Computed values

[PBEsol] CdCa2As2 (Cmc21, orthorhombic), neutral As-site vacancy (8-fold site), 30 atoms/cell (remark: doubtful: the moment doesn't fit the electron count, so bands are partly filled on this k-mesh): total magnetic moment per cell = 0.824 μ_B, maximum atom-resolved spin moment = 0.067 μ_B
[rSCAN] K2LiAlH6 (Fm-3m), neutral H vacancy, 40-atom cell: total magnetic moment per cell = 1 μ_B, maximum atom-resolved spin moment = 0.085 μ_B
[SCAN+rVV10] B20 RuGe (P213, cubic), Sn substitutional on Ru, 1 in every 16 substituted: total magnetic moment per cell = 2 μ_B, maximum atom-resolved spin moment = 0.335 μ_B
[r²SCAN] scheelite-type calcium molybdate, H substitutional on O, 1 in every 16 substituted: total magnetic moment per cell = 1 μ_B
[r2SCAN+rVV10] ZrV2MnO6 (R3, rhombohedral), neutral H interstitial, 40 atoms/cell: total magnetic moment per cell = 3 μ_B, maximum atom-resolved spin moment = 4.247 μ_B
[r2SCAN+rVV10] NiCl2 (nickel(II) chloride) (P63mc, hexagonal), Al substitutional on Ni, 1 in every 18 substituted: total magnetic moment per cell = 33 μ_B, maximum atom-resolved spin moment = 1.591 μ_B
[r²SCAN] double perovskite WLaMgNaO6 (C2/m, monoclinic), Sr substitutional on Na, 1 in every 4 substituted: total magnetic moment per cell = 1 μ_B, maximum atom-resolved spin moment = 0.173 μ_B
[LDA] PtNaRbF6 (P312, trigonal), neutral H interstitial, 27 atoms/cell: total magnetic moment per cell = 1 μ_B, maximum atom-resolved spin moment = 0.636 μ_B